Computed values

1. CrTi4N5 (R-3m), at 3 GPa: DFT (PBE) change in volume -1.085 %
2. Ni3Pt (P2/m), at 4 GPa: DFT (PBE) calculated band gap 0.00 eV